Computed values

Ca2Mg3Ag [P6_3/mmc, No. 194] | DFT (PBEsol) | density of states within about 0.4 eV of the Fermi level: 0.625 states/eV per atom
ScW [P4/nmm], (100) surface, 11.2 Å film | DFT (PBEsol) | density of states within about 0.2 eV of the Fermi level: 1.261 states/eV per atom
(10-11) Ca3N2 surface [P-3m1, No. 164], 8.9 Å thin film | r2SCAN meta-GGA | electron affinity: 1.36 eV
Bi2InSbTe6 [Imm2, No. 44] | HSE06 hybrid DFT | calculated band gap: 0.00 eV
MoCo3Si3Ge [P1, No. 1] | rMS-RPBEl (remark: doubtful: it includes the strain energy of another functional's geometry) | energy of mixing from MoCo3Si4 and MoCo3Ge4 in the R3 structure: 21.22 meV/atom
MnCo2Ge [Fm-3m], Na substituting for Ge, 25% Na | PBEsol+DMFT | largest lasting moment of a d shell in the paramagnet: 3.414 μB | largest instantaneous moment of a d shell: 3.591 μB
Rb3Te2Se [P3] | vdW-DF2 | hole mass (harmonic mean over directions): 1.593 m_e
(010) InGeTe3 surface [P2_1/m, No. 11], 8.5 Å thin film | DFT (PBEsol) | work function: 5.02 eV